Calculations on FrYCuS3 (Cmcm) with r2SCAN+rVV10 yield a minimum Cu–S interatomic distance of 2.28 Å, a minimum Y–S interatomic distance of 2.70 Å and a minimum Fr–S interatomic distance of 3.63 Å.
With r2SCAN+U, we obtain for BiCrSbO6 (P42nm, tetragonal) a minimum Cr–O interatomic distance of 1.98 Å, a minimum Sb–O interatomic distance of 1.99 Å and a minimum Bi–O interatomic distance of 2.19 Å.
With DFT (r2SCAN), we obtain for PdCu2Al3 (P4/mmm, tetragonal) a minimum Cu–Al interatomic distance of 2.56 Å and a minimum Pd–Al interatomic distance of 2.62 Å.
With DFT (r2SCAN), we obtain for KNa3Np2S6 (C2/m) a minimum Np–S interatomic distance of 2.55 Å, a minimum Na–S interatomic distance of 2.81 Å and a minimum K–S interatomic distance of 3.06 Å.
With DFT (r2SCAN), we obtain for Zr3Cu4P2 (P-62m) a minimum Cu–P interatomic distance of 2.42 Å, a d_NN(Cu–Cu) of 2.50 Å and a minimum Zr–Cu interatomic distance of 2.61 Å.
With DFT (r2SCAN), we obtain for dichromium triselenide (P-1, triclinic) a minimum Cr–Se interatomic distance of 2.43 Å.
With DFT (r2SCAN), we obtain for LiRh2Ga (Fm-3m, cubic) a minimum Li–Rh interatomic distance of 2.55 Å and a minimum Rh–Ga interatomic distance of 2.55 Å.
With r2SCAN+U, we obtain for Fe3(HPO4)4·4H2O (P21/c, monoclinic) a minimum H–O interatomic distance of 0.97 Å, a minimum P–O interatomic distance of 1.52 Å and a minimum Fe–O interatomic distance of 1.93 Å.
Calculations on strontium sulfite (Pnma, orthorhombic) with DFT (r2SCAN) yield a minimum S–O interatomic distance of 1.53 Å and a minimum Sr–O interatomic distance of 2.62 Å.
With DFT (r2SCAN), we obtain for Ca2Zn5In (Cmcm) a d_NN(Zn–Zn) of 2.51 Å, a minimum Zn–In interatomic distance of 2.69 Å and a minimum Ca–Zn interatomic distance of 3.06 Å.
With DFT (r2SCAN), we obtain for Ti5FeSb3 (P63/mcm) a minimum Ti–Fe interatomic distance of 2.57 Å, a d_NN(Ti–Ti) of 2.73 Å and a minimum Ti–Sb interatomic distance of 2.78 Å.
With DFT (r2SCAN), we obtain for W2MnB2 (Immm) a d_NN(B–B) of 1.83 Å, a minimum Mn–B interatomic distance of 2.13 Å and a minimum W–B interatomic distance of 2.33 Å.